First-principles data

compound  functional  remark  result
Ho (0001) on YScO3 (110)  r2SCAN+rVV10  -  shortest distance across 2.15 Å; interface dipole 0.42 eV
ZnO (0001)–Ga interface  DFT-r2SCAN  -  interface energy 0.28 J/m²
Pt (100) on ZnAs2 (100)  r2SCAN+rVV10  this method failed a lab check: work of separation  work of separation 2.75 J/m²
CoPt (101) on SrSn (010)  r2SCAN+rVV10  -  work of separation 1.82 J/m²; shortest distance across 2.79 Å; contact potential 3.22 eV
interface between a-Hf0.8Sr0.2O1.54N0.17 and GaN  DFT-r2SCAN  a learned potential made the glass  insulator density 7.893 g/cm³; insulator's optical permittivity 4.000
rhombohedral Al2O3 (01-12) on ZnPdF6 (01-12)  r2SCAN+rVV10  -  work of separation 1.26 J/m²; shortest distance across 1.78 Å; interface dipole -1.86 eV
Fe (111) on ScSi (010)  r2SCAN+rVV10  -  work of separation 3.13 J/m²; shortest distance across 2.36 Å; contact potential 1.22 eV
GaP (110)–V2B3 interface  r2SCAN with HSE06 band edges  this method failed its lab check  electron barrier 1.06 eV; hole barrier 1.18 eV
1L-WS2 on a Zn (10-10) electrode  r2SCAN+rVV10 with HSE06 band edges  this method failed a lab check: a barrier's change between two contacts, against spectra  electron barrier 0.688 eV; hole barrier 1.379 eV
BeO (11-20) on InSb (110)  r2SCAN+rVV10 with HSE06 band edges  -  valence offset (film less substrate) -4.01 eV; conduction offset (film less substrate) 5.49 eV
TiC (100) on As2Te3 (001)  r2SCAN+rVV10  -  shortest distance across 1.94 Å; interface dipole -0.07 eV
WN (10-10) on TaBO4 (110)  r2SCAN+rVV10 with HSE06 band edges  this method failed a lab check: a barrier's change between two metals on one substrate  electron barrier 1.09 eV; hole barrier 4.20 eV